DFT results

## α-cristobalite SiO2(101) with 4.9 single silanols per nm², band of the rock of CH3 bonded to O (6 modes per cell) at the reacting site before the step O-Hf(OMe)3* → O-HfH(OMe)2* + H2C=O (earlier: Hf(OMe)4 monomer binds at O-H and loses OMe as MeOH), 1.6 nm² cell
r²SCAN+rVV10 results
remark: such values missed their lab check in r2SCAN+rVV10
harmonic wavenumber of the band's lowest mode: 1172 cm-1
harmonic wavenumber of the band's highest mode: 1185 cm-1
harmonic wavenumber (as seen by a field normal to the surface): 1184 cm-1
harmonic wavenumber (as seen by a field parallel to the surface): 1179 cm-1

## oxygen vacancy near the interface of silicon (001) with Al₂O₃, 2.3 Å into the amorphous Al2O3 from interface 2, the lower (001) face of Si against Al2O3, at a site bonded to 3 Al, Fermi level at the VBM of Si, against O2 molecules
HSE results
remark: one site in one model; includes a wider rearrangement of the stack; not checked against measurements
formation energy (charge +1): 5.03 eV

## bare monoclinic WO3(001), ordered monolayer of the phosphonic acid C6H6F9O3P (R-PO(OH)2 → RPO3H* + H*, R = 1H,1H,2H,2H-perfluorohexyl, H* on a surface anion), 1.84 molecules per nm², 1 per cell
rev-vdW-DF2 results
remark: this kind of calculation missed its lab check; protons moved, so the layer isn't quite the equation's product
monolayer thickness (from the uncoated surface's top atom to the molecules', not counting H): 5.0 Å

## amorphous Al₂O₃ on an amorphous InGa₃Zn₂O₈ substrate, O atom (bonded to 4 Al at 1.94 to 2.17 Å; 2.7 Å from the defect's centre; 2.0 Å into the amorphous Al2O3 from the interface) at an O vacancy (charge +2; 1.9 Å into the amorphous Al2O3 from the interface) in a stack
PBEsol ΔSCF on HSE06 geometries results
remark: atoms' shifts narrowly missed their lab check; one small model of the interface
core-level O 1s binding-energy shift (relative to the same atom without the defect): 1.07 eV
initial-state part of the O 1s shift (relative to the same atom without the defect): 1.12 eV
final-state (screening) part of the O 1s shift (relative to the same atom without the defect): -0.05 eV